Q: What does harmonic transition-state theory on optB88-vdW//rev-vdW-DF2 give for the reaction Ru(C2H5)Cp(CO)2* → Ru(C2H5)(CO)2* + (Cp)* on Ru(0001) precovered with 3.8 NH per nm² (slab cell with a surface area of 1.59 nm²) (remark: the same calculation in rev-vdW-DF2 missed its lab check on clean surfaces' barriers; DFT didn't follow the whole path; may be too fast, as any rise to the separated fragments isn't counted)?
A: The log10 of the forward rate constant in s⁻¹ at 200 °C is 6.0, the log10 of the forward rate constant in s⁻¹ at 300 °C is 7.2, the log10 of the forward rate constant in s⁻¹ at 400 °C is 8.1 and the log10 of the reactive sticking coefficient at 300 °C, neglecting site blocking by the layer is 0.0.

Task: estimate the harmonic transition-state theory on rev-vdW-DF2 result for the reaction AlH2(acac)* → AlH2* + acac* on Ir(111) (acac: acetylacetonate) (remark: this method missed its lab check on barriers; a bond is so stretched that an adsorbate may be little more than its pieces; the barrier may be far too high, as the path may not begin at the reactant's lowest pose).
Answer: log10 of the forward rate constant in s⁻¹ at 200 °C -12.9, log10 of the forward rate constant in s⁻¹ at 300 °C -8.7, log10 of the forward rate constant in s⁻¹ at 400 °C -5.7 and log10(k_rev/s⁻¹) at 300 °C, per site at unit coverages 5.0